Nb2NiZn3 (space group P63/mmc)
functional: r2SCAN
interband ε2 at 3 eV: 14
interband ε2 at 5 eV: 5.6